Q: What does r2SCAN give for ZrTi2Pd4Sb4 (space group I-42m, #121)?
A: The formation energy is -0.7 eV per atom.

Q: What does r2SCAN give for Pd2GeSi (space group Pmn21)?
A: The formation energy is -0.5 eV per atom.